Calculated properties

| crystal | space group | system | method | result |
|---|---|---|---|---|
| TiO<sub>2</sub>-B | - | under biaxial strain of +2.4% in the (001) plane | PET-OMat-S (machine-learned potential) | strain energy 13.86 meV/atom; avg. in-plane stress (+ = tension) 7.211 GPa |
| orthorhombic In₈SeSTe₆ | Cmm2, No. 35 | -1.5% uniaxial deformation along [010] | PET-OMat-S (machine-learned potential) | strain energy 0.692 meV/atom; uniaxial stress (tension positive) -0.455 GPa |
| orthorhombic tridymite (SiO<sub>2</sub>) | C222<sub>1</sub> | under biaxial strain of +2% in the (001) plane | Vashishta (force field) | strain energy 2.278 meV/atom; avg. in-plane stress (+ = tension) 1.216 GPa |
| ZrNb<sub>5</sub> | P2/m | +1.5% uniaxial deformation along [010], cell otherwise fixed | ADP (force field) | strain energy 2.162 meV/atom; uniaxial stress (tension positive) 2.495 GPa |
| Zn2SeS | P3m1 | -1% uniaxial strain along [11-20] | Stillinger-Weber (force field) | strain energy 0.566 meV/atom; uniaxial stress (tension positive) -0.855 GPa |
| Na2Au2PbGe | Cm | +3% biaxial strain in the (001) plane | PET-OMAD-S (machine-learned potential) | strain energy 7.646 meV/atom; avg. in-plane stress (+ = tension) 1.870 GPa |
| Ni2SiO4 | Fd-3m | +2.4% biaxial strain in the (111) plane, other dimensions held | rigid-ion Morse (force field) | strain energy 15.13 meV/atom; avg. in-plane stress (+ = tension) 10.01 GPa |
| CrN | P-6m2 | under biaxial strain of -1.2% in the (11-20) plane | PET-OMAD-S (machine-learned potential) | strain energy 4.981 meV/atom; avg. in-plane stress (+ = tension) -8.715 GPa |